Simulation summary

When a random alloy of As2S2.625O0.375 (space group P21/c) is calculated with r²SCAN+rVV10, the E_form is -0.3 eV atom⁻¹.
When the (110) surface of L12 YPd3 (space group Pm-3m) (ending in YPd over 2 Pd) is calculated with DFT-r2SCAN, the work function φ is 3.2 eV.